Simulation summary

formula & space group & system & theory & result \\
\hline
TiAu$_{4}$ & No. 87 & (110) biaxial strain, ε = +0.8% & r2SCAN & lowest optical phonon frequency at Γ (imaginary shown as negative) 64.68 1/cm \\
BaMgPH & P63mc & - & PBEsol & lowest optical phonon frequency at Γ (imaginary shown as negative) 67.94 1/cm; average high-frequency dielectric constant 7.117; polarization-averaged long-wavelength refractive index 2.668 \\